{"formula": "Sb on Ru's site in amorphous Ru72B28", "case": "mean over sites", "xc": "RPBE on r2SCAN geometries", "remark": "the same calculation in r2SCAN missed its lab check; a learned potential made the glass; some hops differ from the host atom's; only 1 site gave a value; sites were chosen for an easy hop of the host's atom", "activation energy of the vacancy hop relative to Ru's own (barrier difference less binding) [eV]": -1.31}
{"formula": "Na-for-Ru substitution in amorphous Ru50Ti50", "case": "mean over sites", "xc": "PBEsol on r2SCAN geometries", "remark": "the same calculation in r2SCAN missed its lab check; a learned potential made the glass; some hops end in hardly any well; only 1 site gave a value; sites were chosen for an easy hop of the host's atom", "activation energy of the vacancy hop relative to Ru's own (barrier difference less binding) [eV]": -0.76}
{"formula": "Pd-for-Ru substitution in amorphous Ru50Zr50", "case": "mean over sites", "xc": "PBEsol on r2SCAN geometries", "remark": "the same calculation in r2SCAN missed its lab check; a learned potential made the glass; sites were chosen for an easy hop of the host's atom", "activation energy of the vacancy hop relative to Ru's own (barrier difference less binding) [eV]": -0.16}